formula  space group  case  theory  remark  result  measured
thortveitite-type Y2Si2O7  -  Br_O center (site 1 of 3), 1 of 21 replaced  LDA  -  calculated largest gap near E_F 3.774 eV; calculated HOMO-LUMO gap 0.000 eV  -
SnSiO3  R-3  neutral Sn vacancy, 30-atom cell  r²SCAN+rVV10  -  calculated largest gap near E_F 3.170 eV; calculated HOMO-LUMO gap 0.000 eV  -
monoclinic GeSeTe  C2, no. 5  Va_Ge[0] center, 36 atoms per supercell  optPBE-vdW  -  calculated largest gap near E_F 0.467 eV; calculated HOMO-LUMO gap 0.467 eV  -
monoclinic Cu2CdSiS2Te2  C2, no. 5  Cl_Te center, 1 of 8 replaced  PBEsol  -  calculated largest gap near E_F 0.591 eV; calculated HOMO-LUMO gap 0.000 eV  -
monoclinic CoCuF6  C2/m, no. 12  Cd_Cu center, 1 of 4 replaced  HSE06  doubtful: the run may have ended in a false, metastable or unconverged electronic or spin state  calculated largest gap near E_F 0.874 eV; calculated HOMO-LUMO gap 0.558 eV; total spin magnetic moment of the cell 15 Bohr magnetons  -
tetragonal MgGeP2  P-4m2, no. 115  -  optB88-vdW  -  calculated largest gap near E_F 0.242 eV; calculated HOMO-LUMO gap 0.242 eV  MgGeP2 (sphalerite, F-43m): band gap = 2.0 eV
orthorhombic InGa3P3Sb  Pmm2, no. 25  -  r²SCANh  -  calculated largest gap near E_F 0.789 eV; calculated HOMO-LUMO gap 0.789 eV  -
rhombohedral Zn2InAl3O8  R-3m, no. 166  Ge_In center, 1 of 4 replaced  AM05  -  calculated largest gap near E_F 2.753 eV; calculated HOMO-LUMO gap 0.000 eV  -
monoclinic Mg2Ga3AlO8  C2/m, no. 12  Va_O[0] center (next to 1 Al, 1 Ga and 2 Mg), 28 atoms per supercell  HSE06  -  calculated largest gap near E_F 2.888 eV; calculated HOMO-LUMO gap 2.888 eV  -
triclinic Na2Ba2UO2S4  P-1, no. 2  Cd_Na center, 25% Cd doping  r²SCANh  doubtful  calculated largest gap near E_F 0.964 eV; calculated HOMO-LUMO gap 0.964 eV  -
hexagonal Ca2NCl  P63/mmc, no. 194  -  DD-RSH-CAM  -  calculated largest gap near E_F 4.628 eV; calculated HOMO-LUMO gap 4.628 eV  -
orthorhombic CaCu2O4  Pmna, no. 53  -  HSE06  -  calculated largest gap near E_F 2.555 eV; calculated HOMO-LUMO gap 2.555 eV  -